First-principles data

Compound & Space group & Case & Method & Result \\
\hline
monoclinic ZrSn3Se8 & P2/m, #10 & - & r2SCAN+D3(BJ) & lowest optical phonon at the zone centre (negative if imaginary) 21.30 cm⁻¹ \\
tetragonal Y2ZrP3 & I4/mmm, #139 & -0.5% biaxial strain in the (001) plane & GGA-PBEsol & lowest optical phonon at the zone centre (negative if imaginary) 103.8 cm⁻¹ \\
tetragonal TiIrRuSn & I-4m2, #119 & - & GGA-PBEsol & lowest optical phonon at the zone centre (negative if imaginary) 130.4 cm⁻¹ \\
cubic Mg2ScAg & F-43m, #216 & - & HSE & lowest optical phonon at the zone centre (negative if imaginary) 115.2 cm⁻¹ \\
tetragonal ruthenium tetroxide & I-42m, #121 & - & HSE06+D3 & lowest optical phonon at the zone centre (negative if imaginary) 80.28 cm⁻¹ \\
rhombohedral Zr3N2 & R-3m, #166 & at 3 GPa & HSE & lowest optical phonon at the zone centre (negative if imaginary) 104.0 cm⁻¹ \\
tetragonal Ca2ZnGa3Al4 & P-4m2, #115 & - & GGA-PBEsol & lowest optical phonon at the zone centre (negative if imaginary) 43.77 cm⁻¹; resistivity from phonons at 300 K (in the basal plane) 17.53 μΩ cm; resistivity from phonons at 300 K (along c) 113.8 μΩ cm; electron-phonon coupling constant λ 0.402; electrons' mean free path at 300 K 9.283 nm \\
BaAgAl3 & I4mm & - & PET-OMAD-S (machine-learned potential) & lowest optical phonon at the zone centre (negative if imaginary) 89.26 cm⁻¹ \\
triclinic GaPO2Se2 & P1, #1 & - & r²SCAN & lowest optical phonon at the zone centre (negative if imaginary) 70.18 cm⁻¹; mean electronic relative permittivity 4.238; long-wavelength refractive index (mean over directions) 2.059 \\
tetragonal FeCo2Pt & P4/mmm, #123 & - & HSE & lowest optical phonon at the zone centre (negative if imaginary) 151.3 cm⁻¹ \\
tetragonal Sc4Zr2Bi2ON & I4/mmm, #139 & - & PET-OMat-S (machine-learned potential) & lowest optical phonon at the zone centre (negative if imaginary) -68.72 cm⁻¹ \\
TaCoIr2 & I-4m2 & - & MACE-MPA-0 (machine-learned potential) & lowest optical phonon at the zone centre (negative if imaginary) 101.1 cm⁻¹ \\